bare Pt(111), surface Pt atom (bonded to H and 9 Pt; level with the adsorbate-free surface's top heavy atom; one of 3 alike) beside adsorbed atomic H, coverage 0.94 per nm² by r2SCAN on r2SCAN+rVV10 geometries -> Bader charge of Pt (ground state) -0.03 e, Bader charge of Pt (with the core hole, counting its charge) 0.03 e
Nb (Im-3m), substitutional Pt solute on the Nb site at a coherent (112) twin boundary, after in-plane rigid-body translation from the ideal configuration by r²SCAN -> Bader charge of Pt (on the site nearest the fault plane) -1.85 e, distance from Pt to its nearest atom (on the site nearest the fault plane) 2.807 Å, Bader charge of Pt (far from the fault) -1.88 e, distance from Pt to its nearest atom (far from the fault) 2.851 Å, relaxation volume (far from the fault) -4.7 Å³
Pt_W in a-W64B20N16, sample mean, one value per site by r²SCAN (remark: a learned potential made the glass) -> Bader charge of Pt -0.82 e, Bader volume of Pt 17.3 Å³, magnetic moment of Pt 0 μB, distance from Pt to its nearest atom 2.27 Å